plutonium rhodium lead boride Pu3Rh9Pb2B4 (P6/mmm, hexagonal) by PBE -> volume 16 Å³/atom
sodium silver bromide Na4AgBr5 (R-3m, rhombohedral) by r2SCAN+rVV10 -> volume 25 Å³/atom
lithium germanide LiGe2 (F-43m, cubic) by r2SCAN -> volume 20 Å³/atom
strontium calcium chromium oxide SrCa2CrO5 (I4/mcm, tetragonal) by PBE -> volume 14 Å³/atom